Simulation summary

With r²SCAN+rVV10, we obtain for ScAg4Y3S8 in #166 a nearest neighbours (Sc–S) of 2.64 Å, a nearest neighbours (Y–S) of 2.72 Å and a nearest neighbours (Ag–S) of 2.76 Å.
With r²SCAN+U, we obtain for Mo2Sr2O5N in #47 a largest spin moment within a sphere of 0.97 μB.
Calculations on MnNaFr2As2 in #72 with r²SCAN+rVV10 yield a site moments (Mn) of 3.93 μB and a site moments (As) of -0.12 μB.
Calculations on BiMn3O8 in P4332 with r²SCAN+U yield a volume of 12.7 Å³/atom.
Calculations on In4CuEu in #63 with DFT-r2SCAN yield a plasma frequency of 4.00 eV, a rms Fermi velocity of 6.45 ×10⁵ m/s, a resistivity times mean free path of 21.4 ×10⁻¹⁶ Ω m², a lowest plasma frequency of 3.76 eV, a highest plasma frequency of 4.36 eV and a resistivity times mean free path along best axis of 19.2 ×10⁻¹⁶ Ω m².
With r²SCAN+U, we obtain for SnPtCoO6 in #102 a sizes of spin moments (with spin-orbit coupling, Co) of 2.99 μB and a sizes of spin moments (with spin-orbit coupling, Pt) of 0.20 μB.
Calculations on Ti2GeSi in Amm2 with DFT-r2SCAN yield an absorption of a small sphere in water (400 to 700 nm) of 16 μm²/μm³ and an absorption of a small sphere in water (700 to 1350 nm) of 5.5 μm²/μm³.
With DFT-HSE06, we obtain for C18H12F4 in #2 a calculated least direct gap of 2.25 eV and a calculated band gap with spin-orbit coupling of 2.16 eV.